orthorhombic CoNiGe(110) surface (Pmc2₁), 10.0 Å thick layer
functional: r2SCAN meta-GGA
magnetization M: 0.46 μB per atom

ScNi5 (Cmmm)
functional: GGA-PBEsol
magnetization M: 0.20 μB per atom

RaCrS2, (001) film, about 9 Å thick (on the ordered crystal's own axes)
functional: DFT-LDA
magnetization M: 0.97 μB per atom

Cs₂LiFeCl₆, thin film exposing the (110) face, thickness: approx. 14 Å
functional: DFT-LDA
remark: not the ground state
magnetization M: 0.50 μB per atom

rhombohedral Ti₄Co₃Pd(112̄0) surface (R3̄m), 6.3 Å thick layer
functional: GGA-PBEsol
magnetization M: 0.00 μB per atom

tetragonal Ni₄Te₃SO₄ (I4mm)
functional: r2SCAN meta-GGA
magnetization M: 0.35 μB per atom

orthorhombic TaRu₃Co₂Al₄(010) surface (Amm2), 6.3 Å thick layer
functional: r2SCAN meta-GGA
remark: doubtful
magnetization M: 0.16 μB per atom

monoclinic TiCr₂Te₆ (C2/m)
functional: r2SCAN+rVV10
magnetization M: 0.58 μB per atom

tetragonal Li₂Cd₂Ti (P4/m)
functional: LDA (VWN)
magnetization M: 0.24 μB per atom

orthorhombic DyMoB₄ (Pbam)
functional: GGA-PBEsol
magnetization M: 0.82 μB per atom

CrRh3 (P63/mmc), (0001) surface, 4.2 Å film
functional: r2SCAN meta-GGA
remark: doubtful
magnetization M: 0.29 μB per atom

tetragonal Y₃Co₂Zn (P4/mmm)
functional: PBEsol+SOC
magnetization M: 0.10 μB per atom

tetragonal KPrTe₄ (P4/nbm)
functional: HSE06 hybrid DFT
magnetization M: 0.33 μB per atom

CaFe2SiP (I4mm), (100) surface, 5.8 Å film
functional: GGA-PBEsol
magnetization M: 0.49 μB per atom

Pt6Ni5Al (C2/m)
functional: PBEsol+SOC
remark: doubtful: the run may have ended in a false, metastable or unconverged electronic or spin state
magnetization M: 0.26 μB per atom

tetragonal Heusler FeRh₂Sn(100) surface, 8.2 Å thick layer
functional: DFT-LDA
magnetization M: 0.93 μB per atom

rhombohedral Mn₃Fe₄ (R3m)
functional: GGA-PBEsol
remark: not the ground state; doubtful
magnetization M: 0.38 μB per atom

tetragonal Pt₄NiAg(110) surface (P4/mmm), 3.9 Å thick layer
functional: r2SCAN meta-GGA
magnetization M: 0.32 μB per atom

hexagonal FrMnBr₃ (P6₃/mmc)
functional: r2SCAN meta-GGA
remark: not the ground state
magnetization M: 1.00 μB per atom

trigonal RuRhCoAl (P3m1)
functional: HSE06 hybrid DFT
magnetization M: 0.83 μB per atom

Mn₂Co₄Ga₂C, thin film exposing the (101) face, about 8 Å thick, orientation given in the ordered crystal's axes, with rhodium in place of the outermost cobalt
functional: r2SCAN meta-GGA
magnetization M: 1.06 μB per atom

monoclinic YNiF₅(100) surface (C2/c), 8.1 Å thick layer
functional: GGA-PBEsol
remark: not the ground state
magnetization M: 0.29 μB per atom

tetragonal Ni₃Fe (P4/mmm)
functional: optB86b-vdW
magnetization M: 1.09 μB per atom
lab value: Ni3Fe (Cu3Au type, Pm-3m): saturation moment per atom = 1.2 μB (0 K, ordered state)

monoclinic Na₃Li₂RuO₄ (C2)
functional: SCAN+rVV10
magnetization M: 0.30 μB per atom